Calculated properties

[PBE0-D3(BJ)//ωB97X-D3(BJ)] gas-phase dissociative electron attachment e⁻ + styrene → C8H7 (SMILES [CH]=Cc1ccccc1) + H⁻ (remark: not checked against measurements): thermochemical reaction threshold ΔE(0 K) = 4.00 eV
[DFT (r2SCAN)] (012) twin plane in monoclinic ZrO2 (remark: a lower structure may exist; may depend on the cell's size): radius of the largest empty sphere, measured to the nearest atom center = 2.25 Å
[r2SCAN+rVV10] fluorinated (111)-oriented slab of bixbyite In2O3 with 3.4 × 10¹⁴ fluorine atoms per cm², reaction In* + F* + HNMe2(g) → In(NMe2)* + HF(g) at a top In atom (originally bonded to 3 O and 3 F), 1.78 nm² surface cell (remark: not checked against measurements): ligand uptake energy (negative = exothermic) = 0.80 eV
[rev-vdW-DF2//r2SCAN+rVV10] bare Cu(111) surface, reaction HfCl4 → HfCl3* + Cl* at a full inhibitor layer of diethyl sulfide (bound by Et2S → C4H9S* + ½ H2; 2.7 per nm²), less one molecule per cell,, 1.48 nm² supercell (remark: not checked against measurements; the inhibitors move aside, over an unknown barrier): TS energy relative to separated reactants = -0.88 eV, transition-state energy relative to the adsorbed state = 0.22 eV, change in transition-state energy on inhibition, inhibited minus uninhibited, most favourable site on each surface = -0.24 eV, reaction energy from the separated reactants to the adsorbed products = -0.96 eV
[DFT (r2SCAN)] InGaZnO4 (amorphous, quench rate = 270 K/ps), In atom (bonded to 5 O; to 6 O without the defect; 3.68 Å from the defect) at an O vacancy holding one H (charge -1; as H on metal; the missing O was bonded to 2 In and 2 Zn; nearest metals Zn at 1.9 Å, In at 2.0 Å, In at 2.5 Å, Zn at 2.8 Å and In at 3.5 Å) (remark: such values missed their lab check, which had only other elements; a learned potential made the glass; metals trap two of the electrons, and in HSE06 such forms are almost never as stable as charge +1; includes a lasting rearrangement of the glass; the sign means little, as η is near 1): ¹¹⁵In quadrupolar coupling constant C_Q = 204 MHz, EFG asymmetry parameter η = 0.93
[rev-vdW-DF2] CCHC adsorbed on Rh(211) (remark: this method missed its lab check): ΔEf [CH4(g)/H2(g) reference] = 3.31 eV
[RPBE ΔSCF on r2SCAN+rVV10 geometries] bare Ru(0001), C atom (in C9H9O3Ru; bonded to 3 C and Ru) of the adsorbed product of the step Ru(dmbd)(CO)3 → C9H9O3Ru* + H* (Ru(dmbd)(CO)3 dissociates at a C-H bond of one of the diene's methyls; dmbd = 2,3-dimethylbutadiene), coverage 0.99 per nm² (remark: its lab check passed, but had no case like this; the product may have lower forms): C 1s core-electron binding energy (CEBE) from EF on a scale anchored to one measured line = 285.33 eV
[rev-vdW-DF2//r2SCAN+rVV10] bare W(110), bis(tert-butylimido)bis(dimethylamido)molybdenum adsorbed on a full inhibitor layer of bis(dimethylamino)dimethylsilane (bound by SiMe2(NMe2)2 → SiC4H12N* + C2H6N*; 1.3 per nm²), less one molecule per cell,, 1.48 nm² cell (remark: not checked against measurements): E_ads of the molecule (negative = bound) = -0.92 eV
[CCSD(T)//PBE0-D3(BJ)] gas-phase reaction Hf(NMe2)4 + NH3 → Hf(NH2)(NMe2)3 + HNMe2 (remark: not checked against measurements): ΔH_298K for the reaction = 8.2 kJ mol⁻¹
[r2SCAN+rVV10] zinc blende AlN with B on 6.25% of the cation sites, stress-free, one quasi-random Al45B3N48 cell (remark: not checked against measurements): total energy difference with respect to the wurtzite phase = 45.2 meV per formula unit
[r2SCAN+rVV10//rev-vdW-DF2] the reaction CO* → C* + O* on Al/Ni-terminated NiAl(110) precovered with 8.5 CO per nm², 0.94 nm² cell (remark: the same calculation in rev-vdW-DF2 missed its lab check on clean surfaces' barriers; the barrier may be too high, as the path starts above the reactants' lowest state; the saddle has no imaginary mode on a rigid slab; the surface itself rearranges; the saddle is mainly another motion than the bond's breaking): activation energy (Ea) relative to the adsorbed reactant state = 1.97 eV, TS energy vs. gas-phase reactant = 1.54 eV, ETS(covered) − ETS(clean), both relative to the gas phase = 1.43 eV
[scalar-relativistic MP2] two-atom system of uncharged Li and Cs in free space, lowest-energy state found, separate α and β spatial orbitals (remark: unlike r2SCAN's): difference between the numbers of majority- and minority-spin electrons at 1 Å = 0.00, difference between the numbers of majority- and minority-spin electrons at 1.1 Å = 0.00, difference between the numbers of majority- and minority-spin electrons at 1.2 Å = 0.00, difference between the numbers of majority- and minority-spin electrons at 1.3 Å = 0.00, difference between the numbers of majority- and minority-spin electrons at 1.4 Å = 0.00, difference between the numbers of majority- and minority-spin electrons at 1.5 Å = 0.00